First-principles data

According to r2SCAN+rVV10, indium and yttrium co-doped zinc blende AlN, 8.33 at.% In and 8.33 at.% Y on the cation sublattice (fully relaxed, single Al40In4Y4N48 SQS) (remark: not checked against measurements) has an a lattice parameter of 4.487 Å. According to r2SCAN+rVV10, Al0.67Sc0.33N with dual cation substitution by Zn (2.08%) and Ti (2.08%) in the layered-hexagonal (h-BN-type) phase, layers held planar (fully relaxed, single Al30Sc16TiZnN48 SQS) (remark: not checked against measurements) has an a lattice parameter of 3.435 Å and a c-axis lattice constant of 4.292 Å. At the r2SCAN+rVV10 level, perovskite CaTiO3 with 2 Ca replaced by Ba and 2 Ti by Hf in a supercell of 8 formula units (Cc (No. 9), one stress-free SQS cell, pseudocubic setting with a ≤ b ≤ c) (remark: not checked against measurements) shows a unit cell parameter a of 3.898 Å, a b-axis length of 3.898 Å, a c lattice parameter of 3.961 Å and a volume per f.u. of 60.18 Å3. According to LDA, AlN with dual cation substitution by Ca (16.7%) and Hf (16.7%) in the layered-hexagonal (h-BN-type) phase, layers held planar (in-plane cell vectors of the wurtzite phase's (0001) plane scaled by +1% biaxial strain, one special quasi-random Al32Ca8Hf8N48 cell) (remark: not checked against measurements) has an a lattice parameter of 3.310 Å and a c-axis lattice constant of 4.511 Å. At the r²SCAN level, zinc blende GaN with Be on 16.7% of the cation sites and Ge on 16.7% of the cation sites (stress-free, one quasi-random Ga32Be8Ge8N48 cell) (remark: not checked against measurements) shows an a lattice parameter of 4.406 Å. At the GGA-PBEsol level, SrTiO3 (perovskite, 8 f.u. cell, 4 Ba in place of Sr) (one quasi-random cell, (111) film at -2% biaxial strain, space group Cc, pseudocubic axes a ≤ b ≤ c) (remark: not checked against measurements; for one orientation of the dopants) shows a unit cell parameter a of 3.903 Å, a b-axis length of 3.903 Å, a c lattice parameter of 3.905 Å, a volume per f.u. of 59.46 Å3, an average M–X–M angle between connected octahedra of 175.3 degrees and a maximum deviation of the cell angles from 90° of 1.2 degrees. At the r2SCAN+rVV10 level, CaTiO3 (perovskite, 8 f.u. cell, 1 Pb in place of Ca) (zero-stress geometry, space group Pm, pseudocubic axes labelled so that a ≤ b ≤ c) (remark: not checked against measurements) shows a unit cell parameter a of 3.820 Å, a b-axis length of 3.828 Å, a c lattice parameter of 3.836 Å and a volume per f.u. of 56.08 Å3. According to r²SCAN, Na/Ga co-doped rocksalt ZnO with 16.7% Na and 16.7% Ga on the cation sites (fully relaxed, single Zn32Na8Ga8O48 SQS) (remark: not checked against measurements) has an a lattice parameter of 4.288 Å. At the GGA-PBEsol level, GaN with dual cation substitution by Mg (16.7%) and Ti (16.7%) in the layered-hexagonal (h-BN-type) phase, layers held planar (in-plane cell vectors of the wurtzite phase's (0001) plane scaled by +2% biaxial strain, one special quasi-random Ga32Mg8Ti8N48 cell) (remark: not checked against measurements) shows an a lattice parameter of 3.297 Å and a c-axis lattice constant of 4.666 Å. At the r2SCAN+rVV10 level, layered hexagonal (held flat) GaN with Zn on 16.7% of the cation sites and Ge on 16.7% of the cation sites (stress-free, one quasi-random Ga32Zn8Ge8N48 cell) (remark: not checked against measurements) shows an a lattice parameter of 3.306 Å and a c-axis lattice constant of 4.700 Å. At the r2SCAN+rVV10 level, a BaTiO3/BaZrO3 superlattice (perovskite structure, (110) orientation) (2 and 2 cation planes in turn, stress-free, space group Pma2, pseudocubic axes a ≤ b) (remark: not checked against measurements) shows a unit cell parameter a of 4.072 Å, a b-axis length of 4.072 Å, a c lattice parameter of 4.171 Å, a volume per f.u. of 69.17 Å3, an average M–X–M angle between connected octahedra of 175.7 degrees and a maximum deviation of the cell angles from 90° of 0.1 degrees. According to r2SCAN+rVV10, layered hexagonal (held flat) AlN with Sr on 8.33% of the cation sites and Zr on 8.33% of the cation sites (stress-free, one quasi-random Al40Sr4Zr4N48 cell) (remark: not checked against measurements) has an a lattice parameter of 3.407 Å and a c-axis lattice constant of 4.352 Å. At the GGA-PBEsol level, orthorhombic Ge2Pt3 [Cmcm] (remark: the lattice has imaginary phonons at 295 K in one or more functionals) shows a unit-cell parameter a of 3.4763 Å, a cell length b of 12.1347 Å and a c lattice constant of 7.5814 Å. According to r2SCAN+rVV10, zinc blende BeO with Mg on 25% of the cation sites (stress-free, one quasi-random Be36Mg12O48 cell) (remark: not checked against measurements) has an a lattice parameter of 3.985 Å. According to r²SCAN, AlN with dual cation substitution by Ga (16.7%) and Gd (16.7%) in the layered-hexagonal (h-BN-type) phase, layers held planar (fully relaxed, single Al32Ga8Gd8N48 SQS) (remark: not checked against measurements) has an a lattice parameter of 3.429 Å and a c-axis lattice constant of 4.453 Å. According to HSE, polar orthorhombic (Pca21) HfO2 with Tm on 6.25% of the cation sites and compensating vacancies on 1.56% of the O sites (stress-free, one quasi-random Hf30Tm2O63 cell) (remark: not checked against measurements) has an a lattice parameter of 5.256 Å, a b-axis lattice constant of 5.048 Å and a c-axis lattice constant of 5.088 Å. According to HSE, Si/Ce co-substituted Pca2₁ HfO2 (Si on 3.12% of cation sites, Ce on 3.12% of cation sites) (fully relaxed, single Hf30SiCeO64 SQS) (remark: not checked against measurements) has an a lattice parameter of 5.271 Å, a b-axis lattice constant of 5.029 Å and a c-axis lattice constant of 5.063 Å. According to HSE, Ge/Sn co-substituted Pca2₁ ZrO2 (Ge on 6.25% of cation sites, Sn on 6.25% of cation sites) (fully relaxed, single Zr28Ge2Sn2O64 SQS) (remark: not checked against measurements; the polar phase is strongly distorted) has an a lattice parameter of 5.349 Å, a b-axis lattice constant of 5.026 Å and a c-axis lattice constant of 5.077 Å. According to GGA-PBEsol, perovskite SrTiO3 with 1 Sr replaced by Ca and 1 Ti by Hf in a supercell of 8 formula units (single stress-free SQS cell, P1, axes a_pc ≤ b_pc ≤ c_pc) (remark: not checked against measurements) has a unit cell parameter a of 3.907 Å, a b-axis length of 3.909 Å, a c lattice parameter of 3.913 Å and a volume per f.u. of 59.78 Å3. According to r2SCAN+rVV10, layered hexagonal (held flat) GaN with Mg on 6.25% of the cation sites and Mo on 2.08% of the cation sites (stress-free, one quasi-random Ga44Mg3MoN48 cell) (remark: not checked against measurements) has an a lattice parameter of 3.321 Å and a c-axis lattice constant of 4.671 Å. At the GGA-PBEsol level, GaN with dual cation substitution by Zn (16.7%) and Sn (16.7%) in the layered-hexagonal (h-BN-type) phase, layers held planar (fully relaxed, single Ga32Zn8Sn8N48 SQS) (remark: not checked against measurements) shows an a lattice parameter of 3.373 Å and a c-axis lattice constant of 4.813 Å. According to LDA, zinc blende ZnO with Na on 4.17% of the cation sites and Al on 4.17% of the cation sites (stress-free, one quasi-random Zn44Na2Al2O48 cell) (remark: not checked against measurements) has an a lattice parameter of 4.497 Å. According to GGA-PBEsol, vacancy-compensated Mg-doped Pca2₁ Hf0.5Zr0.5O2, Mg on 6.25% of cation sites and vacancies on 3.12% of O sites ((111)-oriented film at -2% biaxial strain, single Hf15Zr15Mg2O62 special quasirandom structure) (remark: not checked against measurements) has an a lattice parameter of 5.182 Å, a b-axis lattice constant of 5.016 Å and a c-axis lattice constant of 5.033 Å.